Computed values

## Ca2Ti3O8 [C2/m, No. 12]
r²SCAN+U results
κ_L along a at 300 K (BTE, r2SCAN+U): 4.07 W m-1 K-1
b-axis κ_L at 300 K from the phonon BTE with r2SCAN+U: 4.46 W m-1 K-1
κ_ph ∥ c (300 K, BTE, r2SCAN with Hubbard U): 5.32 W m-1 K-1
phonon thermal conductivity κ_ph in the direction where it is highest, from the Boltzmann equation with r2SCAN+U at 300 K: 5.33 W m-1 K-1
phonon mean free path at 50% cumulative lattice thermal conductivity at 300 K (BTE, r2SCAN+U): 29.2 nm
orientation-averaged κ_ph at 300 K with all elements monoisotopic (Boltzmann transport, r2SCAN with a Hubbard U correction): 4.58 W m-1 K-1

## Mg2CdO3 [P-3m1, No. 164]
r²SCAN+rVV10, averaged at 300 K results
avg. m_h*: 1.92 m0